Calculated properties

| formula | space group | functional | shear elastic modulus [GPa] | Young modulus [GPa] | experiment |
|---|---|---|---|---|---|
| GeV2O4(OH)2 | #62 | r2SCAN | 61 | 158 | - |
| InGeI3 | #62 | r2SCAN+rVV10 | 10 | 25 | - |
| Ti3Ta2Re4Pd intermetallic | #123 | r2SCAN | 109 | 284 | - |
| AgCu3I4 (silver copper iodide) | #160 | r2SCAN | 12 | 32 | - |
| CuHfF7 (copper hafnium fluoride) | #4 | r2SCAN+rVV10 | 59 | 141 | - |
| Hf2Nb3AlSi2As | #62 | r2SCAN | 96 | 243 | - |
| Hf9TiSnO21 | P-1 | r2SCAN | 86 | 222 | - |
| CaRhTeO6 | #149 | r2SCAN | 55 | 142 | - |
| Ni5Al4Si4 (nickel aluminum silicide) | #215 | r2SCAN | 84 | 216 | - |
| cubic magnesium peroxide | - | r2SCAN | 94 | 230 | - |
| Cs2K5Mo3O13 (cesium potassium molybdenum oxide) | #13 | r2SCAN+U | 8 | 22 | - |
| In3Nb2O4 (indium niobium oxide) | #164 | r2SCAN+rVV10 | 57 | 147 | - |
| CsPt4Si4 (cesium platinum silicide) | #87 | r2SCAN | 34 | 93 | - |
| Lu2RuAl | Amm2 | r2SCAN | 32 | 85 | - |
| LiAs3O8 | #12 | r2SCAN+rVV10 | 131 | 319 | - |
| Zn2Mn2GaRhO8 | #96 | r2SCAN | 64 | 173 | - |
| Sc2CoGe6 (scandium cobalt germanide) | #38 | r2SCAN | 57 | 142 | - |
| L12 Cu3Al | - | r2SCAN | 49 | 132 | Cu3Al (bcc, Im-3m): Young's modulus 81.4 GPa (polycrystal, 873 K) |
| K2Sn2O3 | R32 | r2SCAN+rVV10 | 23 | 57 | - |
| Ni7Si | P4/mmm | r2SCAN | 106 | 276 | - |
| O3-NaScO2 | #166 | r2SCAN+rVV10 | 82 | 200 | - |
| ScZr2Ni2 intermetallic | #12 | r2SCAN | 34 | 94 | - |
| Tl2WO6 | P321 | r2SCAN | 27 | 75 | - |
| rock-salt zirconium nitride | #225 | r2SCAN | 158 | 396 | shear modulus 159 GPa (NaCl type), Young's modulus 495 GPa (fcc) |
| La12Mo11O36 | P1 | r2SCAN+U | 54 | 146 | - |
| NaLaO2 | R-3m | r2SCAN | 28 | 77 | - |
| CsSc3Ru2Sn intermetallic | #139 | PBEsol | 21 | 51 | - |
| FeNi5Ga2 intermetallic | #123 | r2SCAN | 88 | 228 | - |
| VSb2I2 | #166 | r2SCAN+rVV10 | 14 | 35 | - |
| V2Si4O13 | C2 | r2SCAN+U | 21 | 55 | - |
| Mg2Ir2Zn intermetallic | #139 | r2SCAN | 65 | 161 | - |
| NiCuAl2 intermetallic | #225 | r2SCAN | 73 | 190 | - |